{"compound": "cubic RbKO", "space_group": "F4̄3m, No. 216", "method": "hybrid DFT (HSE06)", "net spin moment [μB per atom]": 0.00}
{"compound": "monoclinic Cu₂O₂(SO₄)", "space_group": "C2/c, No. 15", "method": "DFT (r2SCAN)", "ΔEf [eV per atom]": -0.76}
{"compound": "trigonal Li₇Zn₅Sc₃S₁₃", "space_group": "P3m1, No. 156", "method": "DFT (r2SCAN)", "calculated E_gap [eV]": 1.31}
{"compound": "orthorhombic Ta₂NbWCo₂", "space_group": "Fmm2, No. 42", "method": "DFT (r2SCAN)", "bulk elastic modulus [GPa]": 249}
{"compound": "orthorhombic TmNiBe₂", "space_group": "Cmcm, No. 63", "method": "DFT-PBE", "remark": "4f moments left out", "net spin moment [μB per atom]": 0.00}
{"compound": "monoclinic TlCu₂NbS₄", "space_group": "P2, No. 3", "method": "r2SCAN+rVV10", "cell volume per atom [Å³ per atom]": 24.3}
{"compound": "hexagonal SrRh₃B₂", "space_group": "P6/mmm, No. 191", "method": "DFT (r2SCAN)", "ΔEf [eV per atom]": -0.61}
{"compound": "tetragonal KNiI₄", "space_group": "I4₁/a, No. 88", "method": "r2SCAN+rVV10", "calculated minimum direct band gap [eV]": 0.60}